| compound | space group | case | method | remark | result | expt. |
|---|---|---|---|---|---|---|
| monoclinic Cr6Al2GaC3 | #12 | - | r2SCAN | - | DOS near EF (about ±0.4 eV) 0.647 states/eV per atom; spin polarization near the Fermi level -13.82 %; largest local spin magnetic moment μ_spin 1.746 μ_B | - |
| monoclinic strontium molybdate | #15 | - | PBEsol | doubtful: it relaxed to a cell whose proportions differ from the given one's by over 8% | ε(0) 11.8 | SrMoO4 (I41/a): static permittivity 9.49 (ceramic, microwave frequency) |
| tetragonal SrScAs | #129 | - | MACE-MPA-0 (machine-learned potential) | - | V/N 29.5 Å³/atom | - |
| tetragonal IrRh2Zn | #119 | - | SevenNet-0 (machine-learned potential) | without LO-TO splitting | highest-frequency Γ mode without LO–TO splitting 197 1/cm | - |
| GaAlNAs | P3m1 | - | r2SCAN | doubtful | electron-phonon resistivity at 300 K 50.3 micro-ohm cm | - |
| monoclinic HfSnSe2Te2 | #12 | +1% biaxial strain in the (100) plane | HSE06+D3(BJ) | - | DOS near EF (about ±0.2 eV) 0.280 states/eV per atom; elastic strain energy 1.252 meV/atom; average in-plane normal stress (+ tensile, − compressive) 0.760 GPa | - |
| rhombohedral VGaF6 | #148 | +1.5% biaxial strain in the (0001) plane | r2SCAN | - | V/N 12.3 Å³/atom | - |
| C11b Ti2Pd | - | -2.25% uniaxial strain along [100] | EAM (force field) | - | minimum optical phonon frequency ω_min at the Γ point (imaginary modes negative) 179.2 1/cm | - |
| Ga2Al3 | R-3m | - | PBEsol | - | V/N 16.6 Å³/atom | - |
| rhombohedral Rb4SeTe | #166 | - | r2SCAN+D3(BJ) | - | V/N 46.5 Å³/atom | - |
| tetragonal NaLiSrSiO4 | #82 | -1% biaxial strain in the (001) plane | r2SCAN | without LO-TO splitting | highest-frequency Γ mode without LO–TO splitting 883 1/cm | - |
| cubic CsRbKBi | #216 | - | r2SCAN | - | V/N 44.6 Å³/atom | - |
| tetragonal Zn2AuCu | #123 | - | r2SCAN | - | theoretical energy gap 0.00 eV | - |
| tetragonal yttrium fluoroselenide | #129 | - | mBEEF | - | reciprocal of the direction-averaged inverse hole effective mass 0.491 m0 | - |
| monoclinic Rb3BAs2 | #15 | +3.6% shear strain between [001] and [010] | PBEsol+D3 | - | theoretical energy gap 1.28 eV | - |
| Mg2Ag2PdSn | Cm | - | PET-MAD-S 1.6 (machine-learned potential) | - | ω_max(Γ) of the simulation cell 260.3 1/cm; alloy formation enthalpy from the P-3m1 parent compounds Mg2Pd3Sn and Mg2Ag3Sn -4.049 meV/atom | - |
| trigonal In2Al4Sb3As3 | #156 | - | HSE06 | - | theoretical Eg^dir 0.364 eV | - |
| hexagonal Mg2TiZn6 | #191 | - | r2SCAN | - | DOS near EF (about ±0.2 eV) 0.501 states/eV per atom | - |
| Sc2VMoGa2 | P-4m2 | - | r2SCAN | - | minimum optical phonon frequency ω_min at the Γ point (imaginary modes negative) 113.0 1/cm | - |
| tetragonal Sc2ZnAl | #123 | - | HSEsol | without LO-TO splitting | highest-frequency Γ mode without LO–TO splitting 285 1/cm | - |
| cubic Zr4N | #221 | - | PET-OMat-S (machine-learned potential) | - | enthalpy of formation -0.75 eV/atom | - |
| tetragonal Hg4ZnS5 | #119 | - | r2SCAN | - | V/N 24.6 Å³/atom | - |
| trigonal Mg2CdO3 | #164 | - | r2SCAN+rVV10 | - | theoretical energy gap 2.68 eV | - |
| rhombohedral Au3NbS3Te | #160 | - | PET-OMat-S+D3(BJ) (machine-learned potential) | - | K0 36 GPa | - |
| monoclinic YCuSe2 | #12 | - | r2SCAN | - | mean interatomic distance between copper and its 4 nearest neighbouring atoms 2.457 Å | - |
| zinc-blende magnesium selenide | #216 | +3% biaxial strain in the (001) plane, other dimensions held | PBEsol | - | theoretical energy gap 2.23 eV | unstrained MgSe (zinc blende, F-43m): band gap 4.05 eV (300 K) |
| tetragonal GaAlN2 | #123 | at 3 GPa | WC | - | minimum optical phonon frequency ω_min at the Γ point (imaginary modes negative) 236.2 1/cm | - |
| Mg2ScNbO6 | R3 | - | WC | - | reciprocal of the direction-averaged inverse hole effective mass 1.954 m0 | - |
| L21 TiCu2Al | - | +1% biaxial strain in the (110) plane | PBEsol | - | DOS near EF (about ±0.2 eV) 0.429 states/eV per atom; Fermi-surface average of vF 4.917 10⁵ m/s; elastic strain energy 2.350 meV/atom; average in-plane normal stress (+ tensile, − compressive) 2.807 GPa | - |
| orthorhombic RbNa2H3 | #71 | on the lattice of CsNa2H3 | HSE06 | - | theoretical Eg^dir 4.218 eV | - |
| rhombohedral LiBrF6 | #166 | - | AM05 | - | theoretical energy gap 3.64 eV | - |
| RbCd4P2As | R-3m | +1.5% biaxial strain in the (0001) plane, other dimensions held | HSE06 | - | theoretical energy gap 0.46 eV | - |